Simulation summary

When α-In$_2$Se$_3$-type monolayer Ga$_2$Se$_2$Te (Se-Ga-Te-Ga-Se, bottom to top) (in a form with sixfold metals and the middle anion centred (AbCaB), on its own relaxed lattice) is calculated with DFT-PBEsol (remark: not checked against measurements; rough, as the gap is nearly or fully closed; the gap closes away from the polar form, so it's sensitive to the k-mesh; the polar form is unstable), the energy relative to the polar form is -2.55 meV per 5-atom cell.

We ran DFT (LDA) on an α-In$_2$Se$_3$-type monolayer of Ga$_2$S$_2$Se (S-Ga-S-Ga-Se from the bottom) (the polar form is the one with its fourfold metal below, in a form with sixfold metals and the middle anion centred (AbCaB), on its own relaxed lattice) (remark: not checked against measurements) and found that its energy relative to the polar form is 342.66 meV per 5-atom cell.

We ran DFT-r2SCAN on an α-In$_2$Se$_3$-type monolayer of Al$_2$Se$_2$Te (Se-Al-Se-Al-Te from the bottom) (the polar form is the one with its fourfold metal below, in a form with sixfold metals and the middle anion centred (AbCaB), on the polar form's lattice) (remark: not checked against measurements) and found that its energy relative to the polar form is 527.01 meV per 5-atom cell.